Calculated properties

Ba2La2CoTe2O12 in R-3, at 600 K / r2SCAN+U / ω at 50% κ$_{ph}$ accumulation (100 nm grains) 52 cm⁻¹ / ω at 90% κ$_{ph}$ accumulation (100 nm grains) 204 cm⁻¹
Lu$_2$MgS$_4$ in No. 227, evaluated at temperature T = 300 K / r2SCAN / ω at 50% κ$_{ph}$ accumulation (100 nm grains) 55 cm⁻¹ / ω at 90% κ$_{ph}$ accumulation (100 nm grains) 105 cm⁻¹
LaBiO4 in P21/c, at 300 K / r2SCAN / ω at 50% κ$_{ph}$ accumulation (100 nm grains) 62 cm⁻¹ / ω at 90% κ$_{ph}$ accumulation (100 nm grains) 171 cm⁻¹
MnNdOSb in No. 129, evaluated at temperature T = 300 K / r2SCAN / ω at 50% κ$_{ph}$ accumulation (100 nm grains) 75 cm⁻¹ / ω at 90% κ$_{ph}$ accumulation (100 nm grains) 341 cm⁻¹
CoMnAlO4 in P4122, at 300 K / r2SCAN+U / ω at 50% κ$_{ph}$ accumulation (100 nm grains) 104 cm⁻¹ / ω at 90% κ$_{ph}$ accumulation (100 nm grains) 227 cm⁻¹
VOBr in Pmmn, at 600 K / r2SCAN+U+rVV10 / ω at 50% κ$_{ph}$ accumulation (100 nm grains) 117 cm⁻¹ / ω at 90% κ$_{ph}$ accumulation (100 nm grains) 458 cm⁻¹
hexagonal BaCl$_2$, evaluated at temperature T = 300 K / r2SCAN+rVV10 / ω at 50% κ$_{ph}$ accumulation (100 nm grains) 41 cm⁻¹ / ω at 90% κ$_{ph}$ accumulation (100 nm grains) 127 cm⁻¹
OSY in No. 64, evaluated at temperature T = 600 K / r2SCAN / ω at 50% κ$_{ph}$ accumulation (100 nm grains) 113 cm⁻¹ / ω at 90% κ$_{ph}$ accumulation (100 nm grains) 408 cm⁻¹
As$_2$Ba$_2$CuO$_8$ in No. 12, evaluated at temperature T = 300 K / r2SCAN / ω at 50% κ$_{ph}$ accumulation (100 nm grains) 56 cm⁻¹ / ω at 90% κ$_{ph}$ accumulation (100 nm grains) 359 cm⁻¹
RhSbS4 in C2/m, at 300 K / r2SCAN+rVV10 / ω at 50% κ$_{ph}$ accumulation (100 nm grains) 94 cm⁻¹ / ω at 90% κ$_{ph}$ accumulation (100 nm grains) 164 cm⁻¹
GeLiPdSc in No. 216, evaluated at temperature T = 600 K / r2SCAN / ω at 50% κ$_{ph}$ accumulation (100 nm grains) 73 cm⁻¹ / ω at 90% κ$_{ph}$ accumulation (100 nm grains) 144 cm⁻¹
Y4Zr3O12 in P1, at 600 K / r2SCAN / ω at 50% κ$_{ph}$ accumulation (100 nm grains) 66 cm⁻¹ / ω at 90% κ$_{ph}$ accumulation (100 nm grains) 252 cm⁻¹